First-principles data

With HSE06@PBE, we obtain for Hf2CaBaO6 (Pmm2) (pressure: 6 GPa) a computed bandgap energy of 5.64 eV.